{"formula": "Zr3MnPd4", "sg": "P4/mmm", "xc": "MACE-MPA-0 (machine-learned potential)", "second-order elastic constant C44 [GPa]": 43.11, "ν_VRH": 0.331, "polycrystalline longitudinal elastic wave velocity v_l [km s⁻¹]": 4.170, "transverse sound velocity v_t of the polycrystalline aggregate [km s⁻¹]": 2.096, "θ_D^el [K]": 269.0}